Computed values

Zr-Ni-Cd-Al compound ZrNiCdAl (No. 187), with the lattice vectors of ZrNiAuAl / BLYP / density of states within about 0.2 eV of the Fermi level: 0.471 states/eV per atom